Simulation summary

r²SCAN+rVV10 predicts that Ba2La4Sb3N2 (I4/mmm) has a compression modulus of 55 GPa. r2SCAN predicts that YCu₄Ga₆ (P6̄m2) has a compression modulus of 103 GPa. r²SCAN+rVV10 gives Y₈Ge₃BiTe₄ (R3̄m) a compression modulus of 66 GPa. r²SCAN+rVV10 gives C₆H₉BrN₂O₆P₂ (P1̄) a compression modulus of 20 GPa. r2SCAN gives Sr2LuBiO6 (P21/c) a compression modulus of 135 GPa. r²SCAN+rVV10 gives MgB₃O₃(OH)₅·5H₂O (P1̄) a compression modulus of 45 GPa. r²SCAN+rVV10 gives Tl2GeTe5 (P4/mbm) a compression modulus of 26 GPa. r2SCAN gives MgSeO₃ (Pnma) a compression modulus of 80 GPa. r2SCAN gives TiPtCuZn (F-43m) a compression modulus of 175 GPa. r2SCAN predicts that Sr₂YAg₅S₆ (C2/m) has a compression modulus of 62 GPa. r2SCAN predicts that Sn₅F₁₂ (P2₁/c) has a compression modulus of 12 GPa. r2SCAN gives Li₄P₂O₇ (P1̄) a compression modulus of 58 GPa.